Computed values

When TeO3 in Pnma, no. 62 is calculated with r2SCAN, the density is 6.18 g/cm^3, the decomposition energy (negative if stable) is 17 meV per atom and the energy of cohesion is 3.61 eV/atom. In the lab, TeO3 (α) shows a density of 5.08 g/cm³. We ran r2SCAN on Au2Ga2Sb in I4/mmm and found that its density is 11.01 g/cm^3, its decomposition energy (negative if stable) is 158 meV per atom, its energy of cohesion is 3.05 eV/atom and its N(EF) is 0.33 per eV per atom. When Ir2BeSi in Fm-3m is calculated with r2SCAN, the density is 14.80 g/cm^3, the decomposition energy (negative if stable) is 63 meV per atom, the energy of cohesion is 6.36 eV/atom and the N(EF) is 0.27 per eV per atom. When Ba7PbCl16 in Pmmm, no. 47 is calculated with r2SCAN+rVV10, the density is 3.79 g/cm^3, the decomposition energy (negative if stable) is 21 meV per atom and the energy of cohesion is 4.47 eV/atom. We ran r2SCAN on Ti6Re in R-3, no. 148 and found that its density is 6.70 g/cm^3, its decomposition energy (negative if stable) is 66 meV per atom, its energy of cohesion is 5.18 eV/atom and its N(EF) is 1.13 per eV per atom. When Cs2NiVI6 in Fm-3m, no. 225 is calculated with r2SCAN+U, the density is 4.99 g/cm^3 and the decomposition energy (negative if stable) is 96 meV per atom. When RbCrO2 in R-3m, no. 166 is calculated with r2SCAN+U+rVV10, the density is 5.46 g/cm^3 and the decomposition energy (negative if stable) is -1 meV per atom. When RbAsTe2 in R-3m, no. 166 is calculated with r2SCAN, the density is 5.08 g/cm^3, the decomposition energy (negative if stable) is 107 meV per atom and the energy of cohesion is 2.49 eV/atom.